We ran PBEsol on tetragonal NbTiC₂ (#123) and found that its calculated bandgap energy is 0.00 eV.